Simulation summary

Q: What does PW91 give for 4H-Ag (P63/mmc) (+6.75% shear strain between [1-100] and [0001])?
A: The density of states within about 0.2 eV of the Fermi level is 0.274 states/eV per atom.

Experimentally, ScPt (Pm-3m) has a = 3.27 Å (CsCl type).
Task: estimate the PBEsol result for B2 ScPt (Pm-3m).
Answer: density 11.48 g/cm³, mean distance to the nearest neighbour 2.826 Å, lattice constant a 3.263 Å and mean distance from the Pt site to its 8 nearest neighbours 2.826 Å

Task: estimate the PBE+D3(BJ) result for Hf2TiS6 (P-3m1) (+1.6% biaxial strain in the (0001) plane) (remark: doubtful: the gap is so narrow that the bands may be inverted).
Answer: electron effective mass 1.05 m_e

Q: What does r²SCAN give for Nb2CN (#227) (remark: doubtful)?
A: The energy relative to the R-3m order is 7.553 meV/atom.

Task: estimate the PET-MAD-S 1.6 (machine-learned potential) result for Tl3GeF7 (#127) (biaxially strained by +1.6% in the (001) plane).
Answer: volume 17.4 Å³/atom

In experiments on K (Im-3m), the shear modulus is 1.3 GPa (bcc), the Young's modulus is 3.53 GPa (bcc, 90 K), the C11 is 3.7 GPa (bcc, single crystal, 298 K) and the C12 is 3.14 GPa (bcc, single crystal, 298 K).
Task: estimate the PBEsol result for K (Im-3m).
Answer: density of states within about 0.2 eV of the Fermi level 0.739 states/eV per atom, mean Fermi velocity 8.279 10⁵ m/s, shear modulus (Hill average) 1.29 GPa, Young's modulus (Hill average) 3.48 GPa, elastic constant C11 4.20 GPa and elastic constant C12 3.52 GPa

Q: What does HSE06@PBE give for Zr2O3S (#25) (cell parameters taken from Zr2O3Se)?
A: The calculated band gap is 3.21 eV.

Q: What does rSCAN give for SrPbTi2S6 (#123) (remark: doubtful: it includes the strain energy of another functional's geometry)?
A: The formation energy is -1.34 eV/atom.

Q: What does PBEsol give for MnO2 (#205) (spin-unpolarized) (remark: doubtful)?
A: The density of states within about 0.4 eV of the Fermi level is 1.123 states/eV per atom.

Task: estimate the PBEsol result for ordered ZnS0.6Se0.4 (#160).
Answer: lattice constant a 3.865 Å, lattice constant c 47.48 Å, density 4.713 g/cm³, mean distance to the nearest neighbour 2.350 Å, shortest distance from S to its first shell of neighbours 2.315 Å and longest distance from S to its first shell of neighbours 2.350 Å

Task: estimate the HSE06 result for rhombohedral BiFeO3 (#161).
Answer: calculated band gap 3.31 eV

Q: What does LDA give for KLiS2 (P3m1)?
A: The calculated band gap is 0.95 eV.